amorphous Si3N4 with 4.3 F and 4.3 NH per nm², reaction N-H* + Ru(tmm)(CO)3 → N-Ru(CO)3(tmm·H)* (Ru(tmm)(CO)3 = tricarbonyl(trimethylenemethane)ruthenium), 1.16 nm² cell; rev-vdW-DF2//r²SCAN+rVV10 (remark: r2SCAN+rVV10 missed its lab check on barriers; its edge-sharing tetrahedra may be unusually reactive; one patch of a glass that a learned potential made; the saddle may be that of another motion; the slab has a lower form); activation energy from the adsorbed state 1.41 eV; TS energy relative to separated reactants 0.81 eV
F⁻-induced Ge-Ge bond breaking in Ge(GeH3)(OH)2-GeH3 (a germanium cluster model) in water, 3 further explicit waters, etchant at 1 mol/L, direct path with no adduct; ωB97M-V/SMD//B3LYP-D4 (remark: this method missed its lab check; the change with temperature is unreliable; ωB97M-V's barriers for Ge and SiGe are far above those from measured etch rates); Gibbs free energy barrier at 80 °C (largest rise from the reactants or any preceding minimum) 129.3 kJ/mol; log10 of the pseudo-first-order Eyring rate constant per bond in s⁻¹ at 80 °C and 1 mol/L etchant -6.3
B3-type Al0.67Sc0.33N with cation-site occupancies of 2.08% Mg and 2.08% Hf, stress-free, one quasi-random Al30Sc16HfMgN48 cell; r²SCAN+rVV10; effective CN of Al 4.0; mean bond length of aluminum atoms 1.912 Å; effective CN of Sc 4.0; mean bond length of scandium atoms 2.074 Å; effective CN of Mg 4.0; mean bond length of magnesium atoms 2.068 Å
gas-phase dissociative ionization e⁻ + Co(allyl)(CO) → Co(CO) + allyl⁺ + 2 e⁻; B2GP-PLYP-D3(BJ)//ωB97X-D3(BJ) (remark: not checked against measurements); Eth (thermochemical, 0 K) 10.89 eV
gaseous SiMe2(NCO), name: (isocyanato)dimethylsilicon; binary-encounter-Bethe (BEB) theory on Hartree-Fock orbitals with an ωB97M-V threshold (remark: not checked against measurements); electron-impact total ionization cross section (TICS) at 8 eV 0.0711 Å²; electron-impact total ionization cross section (TICS) at 10 eV 0.393 Å²; electron-impact total ionization cross section (TICS) at 12 eV 0.709 Å²; electron-impact total ionization cross section (TICS) at 15 eV 1.56 Å²; electron-impact total ionization cross section (TICS) at 20 eV 4.13 Å²; electron-impact total ionization cross section (TICS) at 30 eV 8.26 Å²
α-cristobalite SiO2(101) with 4.9 Si-CH3 per nm², recoil ejection of O from the surface, kick along the outward normal to the O atom, which has 2 O-Si bonds to the surface and lies 2.45 Å below the highest atom, 1.63 nm² cell at 0 K, one trajectory after a recoil of 11.92 eV; r²SCAN molecular dynamics; O height change z(4.61 fs) − z(0) 0.54 Å; O height change z(9.96 fs) − z(0) 1.07 Å; O height change z(15.84 fs) − z(0) 1.50 Å; O height change z(26.27 fs) − z(0) 2.03 Å; O height change z(39.77 fs) − z(0) 2.53 Å; O height change z(56.27 fs) − z(0) 3.00 Å
dissociative attachment process e + CCl2Br2 → Cl⁻ + CClBr2 in the gas phase; r²SCAN-D4//ωB97X-D3(BJ) (remark: not checked against measurements); Eth (thermochemical, 0 K) -0.85 eV
decomposition of chemisorbed or physisorbed SiHI2 to surface-bound SiI2 and H on Co/Si-terminated CoSi2(110); harmonic transition-state theory on rev-vdW-DF2 (remark: this method missed its lab check on barriers; an adsorbate has partly split); log10 of the reverse rate constant in s⁻¹ at 300 °C, per site at unit coverages 10.4
adsorbate-free Si(001)-(2×1), reaction SiHCl3(g) → SiCl3* + H* (dissociative adsorption; SiCl3 goes to the Ge atom and H to the Si atom) at the two atoms of one dimer (bare Si and bare Ge), 2.36 nm² cell; HSE06-D3(BJ)//r²SCAN+rVV10 (remark: not checked against measurements); adsorption energy before reaction, E(adsorbed) − E(separated) -0.58 eV; reaction energy from separated reactants to product -2.33 eV
atomic F on the mixed Al/Ir-terminated IrAl(110) surface; rev-vdW-DF2; shortest interfacial F–Al bond, adsorbate F to surface Al 1.69 Å
CH2CHCCH adsorbed on Si-terminated IrSi(011) (axes b < a < c); r²SCAN+rVV10//rev-vdW-DF2 (remark: the same calculation in rev-vdW-DF2 missed its lab check); energy of adsorption (negative = exothermic) -3.23 eV; reaction energy of formation from gaseous CH4 and gaseous H2 4.40 eV
monoclinic ZrO2 (P21/c), C on O's site next to a vacancy of O, in its lowest form at each charge; DD-r²SCAN (remark: not checked against measurements); relaxation volume (charge state -1, electron reservoir at the VBM) 7.2 Å³; charge-state -1 relaxation volume, Fermi level pinned to the conduction band edge 6.9 Å³